Q: What does GGA-PBEsol give for the band of the antisymmetric N-C stretch of CH3 bonded to N (mixed with the rock of CH3 bonded to N; the higher in wavenumber of 2 such; one mode per cell) at the reacting site after the step O-H* + HfCp(NMe2)3 → O-Hf(C5H5)(NMe2)2* + HNMe2 on Q³ α-cristobalite SiO2(101) surface (4.9 SiOH nm⁻²) (cell area 1.6 nm²) (remark: not checked against measurements; the product may have lower forms)?
A: The I_IR per cell (E ⊥ surface) is 10 km/mol.

Task: estimate the GGA-PBEsol result for the band of the skeletal bend at N bonded to two C and Si (mixed with the motion of the slab's own bonds; the higher in wavenumber of 2 such; one mode per cell) at the reacting site after the step Hf(NEtMe)4 → Hf(NEtMe)3* + NEtMe* on clean (100) face of silicon with p(2×2)-ordered buckled dimers (cell area 1.2 nm²) (remark: not checked against measurements; the product may have lower forms; less sure, as it couples to atoms that were held).
Answer: I_IR per cell (E ⊥ surface) 0.4 km/mol